According to PBEsol, Zr2Mn2GaGeC2 in P-6m2, no. 187 (1 + 1 superlattice) has a volume of 13 Å3/atom.

At the PET-MAD-S 1.6 (machine-learned potential) level, LaZnSi in I41md, no. 109 shows a volume of 23 Å3/atom.

According to HSE06+D3, SnSeS in P3m1, no. 156 (4 + 4 superlattice) has a volume of 25 Å3/atom.

According to PBEsol, Ti2Nb2MoCo3 in P4mm, no. 99 (2 + 2 superlattice) has a volume of 14 Å3/atom.

At the PBEsol level, Cu2InAlS2Te2 in P1, no. 1 shows a volume of 23 Å3/atom.

According to MACE-MPA-0 (machine-learned potential), Zr8FeNiCo2 in P422, no. 89 (1 + 1 superlattice) has a volume of 19 Å3/atom.

According to r2SCAN, AgAu in P4/nmm (4 + 4 superlattice) has a volume of 18 Å3/atom.

At the PBEsol level, Ta4VW in Pmmm, no. 47 (1 + 1 superlattice) shows a volume of 17 Å3/atom.

According to r2SCAN, AgAuIn4 in P-6m2, no. 187 (1 + 1 superlattice) has a volume of 23 Å3/atom.

At the r2SCAN level, CaYSeS in P4mm (4 + 4 superlattice) shows a volume of 23 Å3/atom.

At the PET-OMat-S (machine-learned potential) level, Cr2TiTe4 in C2/m shows a volume of 25 Å3/atom.

At the PBEsol level, Cu2SiGeAs2Te2 in R3m, no. 160 (1 + 1 superlattice) shows a volume of 24 Å3/atom.